DFT results

- β-Si3N4(0001) with 6.0 NH2 and 6.0 NH per nm², band of the antisymmetric deformation of CH3 bonded to N (mixed with the umbrella of CH3 bonded to N; 8 modes per cell) at the reacting site after the step N-H* + SiMe2(NMe2)2 → N-SiMe(NMe2)2* + CH4, 1.5 nm² cell: r2SCAN+rVV10 (remark: not checked against measurements; the product may have lower forms) IR intensity per cell with the field normal to the surface 34 km/mol